Calculated properties

sapphire (Al2O3), Hf dopant on an Al site neighboring a Hf dopant on an Al site (Hf_Al–Hf_Al), charge 0, spin 1, about Ci symmetry, nucleus: Al with 6 O at 1.77 to 2.03 Å, 3.32 Å from the atom with the most spin, mean of 2 alike by PBEsol on HSE06 geometries (remark: the ground state is unsure; the isotropic part lacks core polarization) → ²⁷Al Fermi contact coupling A_iso 16.1 MHz, ²⁷Al anisotropic hyperfine constant b (A∥ = a + 2b) 0.92 MHz
wurtzite AlN, Sc dopant on an Al site neighboring a N monovacancy (Sc_Al–V_N), charge +2, spin 1/2, about Cs symmetry, nucleus: Al with 4 N at 1.88 to 1.93 Å, 5.36 Å from the atom with the most spin, mean of 2 alike by HSE06 (remark: rough, as it's sensitive to the k-mesh; the isotropic part lacks core polarization) → ²⁷Al Fermi contact coupling A_iso 12.2 MHz, ²⁷Al anisotropic hyperfine constant b (A∥ = a + 2b) 0.70 MHz